C7H3NO6U (#14); r2SCAN+rVV10; oxygen 2p occupation number per atom 4.5; normalized first moment of the occupied O 2p projected density of states about the VBM -2.70 eV; nitrogen 2p occupation number per atom 3.5; normalized first moment of the occupied N 2p projected density of states about the VBM -3.70 eV; hydrogen 1s occupation number per atom 0.7; normalized first moment of the occupied H 1s projected density of states about the VBM -5.32 eV
Zr5Co2Ga intermetallic (#140); r2SCAN; zirconium 4d occupation number per atom 3.1; Zr 4d-band center vs. EF (occupied states) -1.87 eV; cobalt 3d occupation number per atom 7.8; Co 3d-band center vs. EF (occupied states) -2.06 eV; gallium 4s occupation number per atom 1.2; Ga 4s-band center vs. EF (occupied states) -6.69 eV
strontium tin germanide Sr3Sn2Ge2 (#71); r2SCAN; germanium 4p occupation number per atom 3.2; Ge 4p-band center vs. EF (occupied states) -2.97 eV
BaAgZn intermetallic (#187); r2SCAN; barium 5p occupation number per atom 6.0; Ba 5p-band center vs. EF (occupied states) -14.09 eV; silver 4d occupation number per atom 9.9; Ag 4d-band center vs. EF (occupied states) -5.05 eV; zinc 3d occupation number per atom 10; Zn 3d-band center vs. EF (occupied states) -7.49 eV
vanadyl selenite (#14); r2SCAN+U; vanadium 3d occupation number per atom 3.0; normalized first moment of the occupied V 3d projected density of states about the VBM -3.23 eV; selenium 4p occupation number per atom 2.0; normalized first moment of the occupied Se 4p projected density of states about the VBM -6.00 eV; oxygen 2p occupation number per atom 4.7; normalized first moment of the occupied O 2p projected density of states about the VBM -3.87 eV
Sr2Sc2Sb2S (#139); r2SCAN+rVV10; sulfur 3p occupation number per atom 4.8; S 3p-band center vs. EF (occupied states) -5.78 eV
GaAtCl (#12); r2SCAN+rVV10; gallium 4s occupation number per atom 1.1; normalized first moment of the occupied Ga 4s projected density of states about the VBM -6.28 eV; gallium 4p occupation number per atom 1.7; astatine 6p occupation number per atom 4.9; normalized first moment of the occupied At 6p projected density of states about the VBM -1.95 eV; chlorine 3p occupation number per atom 5.4
rubidium manganese tin chloride Rb4Mn3SnCl12 (#229); r2SCAN+U+rVV10; tin 5p occupation number per atom 1.4; chlorine 3p occupation number per atom 5.7; normalized first moment of the occupied Cl 3p projected density of states about the VBM -3.12 eV